First-principles data

According to PBEsol, Al4NiCo3 (Im-3m) has a computed energy gap of 0.00 eV.
According to HSE06, a thin film exposing the (11-20) face of bismuth (Bi) (t ≈ 9 Å, outermost Bi atoms replaced with Sn) has a computed energy gap of 0.00 eV.
At the r2SCAN level, the (110) surface of zinc-blende AlP (F-43m) (5.8 Å film) shows a computed energy gap of 0.69 eV. In the lab, bulk AlP (zincblende, F-43m) shows a band gap of 2.45 eV (298 K, indirect).
According to AM05, beta-silicon nitride has a computed energy gap of 4.02 eV. As measured, Si3N4 (amorphous) has a band gap of 5.0 eV (stoichiometric).
According to PBEsol, ordered Ga0.8Al0.2P(11-20) (R3m) (film 5.8 angstroms in thickness) has a computed energy gap of 0.33 eV.
According to SCC-DFTB+LJ (tight binding), a (111) slab of cubic diamond (carbon) (film thickness: 4.1 Å, termination: H) has a computed energy gap of 8.22 eV. When bulk C (diamond, Fd-3m) is measured, the band gap is 5.45 eV (298 K).
At the HSE06 level, TiSn2SiO8 (Immm) shows a computed energy gap of 3.48 eV.
According to HSE06@PBE, NaLuSSe(100) (I41md) (film 11.2 angstroms in thickness) has a computed energy gap of 3.29 eV.
At the vdW-DF-C09 level, ordered Cd0.5Hg0.5Te (Cm) (remark: doubtful: the gap is so narrow that the bands may be crossed or inverted) shows a computed energy gap of 0.11 eV.
At the r2SCAN level, TiWO4(001) (P21/c) (film 9.9 angstroms in thickness) shows a computed energy gap of 0.42 eV.
According to PBE, ordered InP0.5Sb0.5(11-20) (R3m) (film 6.7 angstroms in thickness) has a computed energy gap of 0.46 eV.
At the optB86b-vdW level, the (11-20) surface of LaTiTaO6 (P312) (10.5 Å film) shows a computed energy gap of 2.82 eV.